Calculated properties

[optB88-vdW//rev-vdW-DF2] H loss from adsorbed SiH3N(CH3)2 to give SiH2N(CH3)2* and H* on the Co/Si termination of CoSi(100) after preadsorption of 8.5 Cl atoms nm⁻², A = 1.17 nm² (remark: the same calculation in rev-vdW-DF2 missed its lab check on clean surfaces' barriers; the surface itself rearranges; the layer rearranges into a higher form than its reference, and a lower one may exist): Ea from the adsorbed reactant = 0.97 eV
[HSE06] HfZrO4 (Pc), La on Zr's site next to W on Hf's site, polar orthorhombic phase, Hf and Zr in alternate (001) planes, charge -2, spin 3/2, about C1 symmetry, nucleus: W with 6 O at 2.05 to 2.21 Å, part of the defect and with the most spin (remark: transition-metal guests' couplings missed their lab check; the orbital term is left out, and may be large; the isotropic part lacks core polarization; in a test radical the isotropic part was over 25% off the all-electron value): anisotropic ¹⁸³W hyperfine coupling constant b (A∥ = a + 2b) = -2.99 MHz